Q: What does DFT (r2SCAN) give for CsTa6Nb12C9O6 (P-31m)?
A: The elastic shear modulus is 56 GPa and the modulus of elasticity in tension is 146 GPa.

Q: What does RPBE give for the (001) facet of Ho<sub>2</sub>Co<sub>2</sub>Al intermetallic (Immm) (remark: on (001), nearest to Al and Co)?
A: The RPBE energy barrier for N<sub>2</sub> dissociation from the molecularly adsorbed state is 1.02 eV, the dissociative chemisorption energy of N<sub>2</sub> with fragments on neighbouring sites at the RPBE level is -0.35 eV and the RPBE energy of the N<sub>2</sub> dissociation transition state relative to the gas-phase molecule and clean surface is 0.57 eV.

Task: estimate the r2SCAN+rVV10 result for the (121) surface of PdPtSe2 (P42/m).
Answer: surface formation energy 0.99 J/m^2

Q: What does r2SCAN+rVV10 give for CsBe<sub>5</sub>Hf<sub>6</sub>AsTe<sub>6</sub> (P-62m)?
A: The ρ<sub>calc</sub> is 7.08 g cm⁻³, the formation energy with respect to competing phases is 131 meV atom⁻¹, the E<sub>coh</sub> per atom is 4.79 eV atom⁻¹ and the N(E<sub>F</sub>) is 0.48 per eV per atom.